DFT results

| formula | case | theory | remark | result |
|---|---|---|---|---|
| gaseous PhEt | name: ethylbenzene | ωB97X-D3(BJ) | - | Hirshfeld charge of the CH3 group 0.01 e; Hirshfeld charge of the CH2 group 0.02 e; Hirshfeld partial atomic charge on the carbon without a bonded hydrogen neighbour -0.01 e; Hirshfeld charge q(CH) per group -0.01 e |
| gaseous EtPO3H2 | name: ethylphosphonic acid | ωB97X-D3(BJ) | - | Hirshfeld charge of the CH3 group 0.04 e; Hirshfeld charge of the CH2 group 0.01 e; P Hirshfeld charge 0.49 e; Hirshfeld charge q(OH) per group -0.05 e; Hirshfeld partial atomic charge on the oxygen without a bonded hydrogen neighbour -0.44 e |
| gaseous OAc⁻ | singlet, anion of: the neutral radical of the acetato ligand | ωB97X-D3(BJ) | - | Hirshfeld charge of the CH3 group -0.12 e; Hirshfeld partial atomic charge on the carbon without a bonded hydrogen neighbour 0.05 e; charge on each oxygen atom by Hirshfeld partitioning -0.47 e |
| gaseous nHexNH2 | name: hexylamine | ωB97X-D3(BJ) | - | Hirshfeld charge of the CH3 group 0.00 e; least positive Hirshfeld partial charge among the CH2 groups 0.00 e; Hirshfeld charge of the most positive CH2 group 0.04 e; Hirshfeld charge of the NH2 group -0.05 e |
| gaseous EtCp⁺ | triplet, cation of: ethylcyclopentadienyl radical | ωB97X-D3(BJ) | a ground state's spin is unsure | Hirshfeld charge of the CH3 group 0.08 e; Hirshfeld charge of the CH2 group 0.12 e; Hirshfeld partial atomic charge on the carbon without a bonded hydrogen neighbour 0.09 e; least positive Hirshfeld partial charge among the CH groups 0.17 e; Hirshfeld charge of the most positive CH group 0.18 e; CH3 group Hirshfeld spin population 0.01 |
| gaseous C2H5Cl | name: chloroethane | ωB97X-D3(BJ) | - | Hirshfeld charge of the CH3 group 0.03 e; Hirshfeld charge of the CH2 group 0.06 e; Cl Hirshfeld charge -0.09 e |
| gaseous MeNH2⁺ | doublet, cation of: methylamine | ωB97X-D3(BJ) | - | Hirshfeld charge of the CH3 group 0.41 e; Hirshfeld charge of the NH2 group 0.59 e; CH3 group Hirshfeld spin population 0.22; NH2 group Hirshfeld spin population 0.78 |
| gaseous PhNHMe | name: N-methylaniline | ωB97X-D3(BJ) | - | Hirshfeld charge of the CH3 group 0.08 e; Hirshfeld charge of the NH group -0.03 e; Hirshfeld partial atomic charge on the carbon without a bonded hydrogen neighbour 0.04 e; least positive Hirshfeld partial charge among the CH groups -0.03 e; Hirshfeld charge of the most positive CH group 0.00 e |
| gaseous EtCp⁻ | singlet, anion of: ethylcyclopentadienyl radical | ωB97X-D3(BJ) | - | Hirshfeld charge of the CH3 group -0.05 e; Hirshfeld charge of the CH2 group -0.05 e; Hirshfeld partial atomic charge on the carbon without a bonded hydrogen neighbour -0.14 e; Hirshfeld charge q(CH) per group -0.18 e |
| gaseous CHF2OCH3 | name: difluoromethyl methyl ether | ωB97X-D3(BJ) | - | Hirshfeld charge of the CH3 group 0.14 e; O Hirshfeld charge -0.17 e; Hirshfeld charge of the CH group 0.25 e; charge on each fluorine atom by Hirshfeld partitioning -0.11 e |
| gaseous MePO3H2 | name: methylphosphonic acid | ωB97X-D3(BJ) | - | Hirshfeld charge of the CH3 group 0.05 e; P Hirshfeld charge 0.48 e; Hirshfeld charge q(OH) per group -0.05 e; Hirshfeld partial atomic charge on the oxygen without a bonded hydrogen neighbour -0.44 e |
| gaseous MeSO3H | name: methanesulfonic acid | ωB97X-D3(BJ) | - | Hirshfeld charge of the CH3 group 0.11 e; S Hirshfeld charge 0.52 e; Hirshfeld charge of the OH group 0.00 e; Hirshfeld charge on each O atom that bears no H -0.33 e |
| gaseous tfac | name: the neutral radical of the trifluoroacetylacetonato ligand | ωB97X-D3(BJ) | - | Hirshfeld charge of the CH3 group 0.07 e; least positive Hirshfeld partial charge on a single carbon atom bearing no hydrogen 0.11 e; most positive Hirshfeld partial charge on any carbon atom not bound to hydrogen 0.23 e; lowest O Hirshfeld atomic charge -0.23 e; highest net charge on an individual oxygen atom from Hirshfeld population analysis -0.19 e; Hirshfeld charge of the CH group 0.10 e |
| gaseous MeCHO⁺ | doublet, cation of: acetaldehyde | ωB97X-D3(BJ) | - | Hirshfeld charge of the CH3 group 0.36 e; Hirshfeld charge of the CH group 0.49 e; O Hirshfeld charge 0.15 e; CH3 group Hirshfeld spin population 0.12; CH group Hirshfeld spin population 0.16; net Hirshfeld spin population at the O site 0.72 |
| gaseous CF3OCH3 | name: methyl trifluoromethyl ether | ωB97X-D3(BJ) | - | Hirshfeld charge of the CH3 group 0.16 e; O Hirshfeld charge -0.17 e; Hirshfeld partial atomic charge on the carbon without a bonded hydrogen neighbour 0.27 e; lowest F Hirshfeld atomic charge -0.09 e; highest net charge on an individual fluorine atom from Hirshfeld population analysis -0.08 e |
| gaseous C2H5F | name: fluoroethane | ωB97X-D3(BJ) | - | Hirshfeld charge of the CH3 group 0.03 e; Hirshfeld charge of the CH2 group 0.11 e; F Hirshfeld charge -0.13 e |
| gaseous OEt | name: ethoxyl radical | ωB97X-D3(BJ) | a structure keeps a stray imaginary mode | Hirshfeld charge of the CH3 group 0.02 e; Hirshfeld charge of the CH2 group 0.12 e; O Hirshfeld charge -0.14 e; CH3 group Hirshfeld spin population 0.01; CH2 group Hirshfeld spin population 0.17; net Hirshfeld spin population at the O site 0.82 |
| gaseous C2H5I⁺ | doublet, cation of: iodoethane | ωB97X-D3(BJ) | - | Hirshfeld charge of the CH3 group 0.14 e; Hirshfeld charge of the CH2 group 0.18 e; I Hirshfeld charge 0.68 e; CH3 group Hirshfeld spin population 0.00; CH2 group Hirshfeld spin population 0.06; net Hirshfeld spin population at the I site 0.94 |